- reaction Ru(CH2CHCH2)2(cod)* → Ru(CH2CHCH2)2* + cod* on Ru(0001), cod: 1,5-cyclooctadiene: r2SCAN+rVV10//rev-vdW-DF2 (remark: the same calculation in rev-vdW-DF2 missed its lab check; it probably has a faster way to split; only an estimate, as no saddle converged) E$_a$ from the adsorbed reactant 1.52 eV, E$_{TS}$ relative to the gas-phase reactant -0.36 eV